Ti$_8$CdCu$_3$ in C2/m, +1.2% uniaxial strain along [001] by GGA-PBEsol → near-Fermi-level density of states (DOS, window half-width ≈ 0.4 eV) 0.917 states/eV per atom, strain energy 0.566 meV per atom, uniaxial stress (tension positive) 0.742 GPa
Sr3In4O9 in R32 by LAK → electron effective mass 0.32 mₑ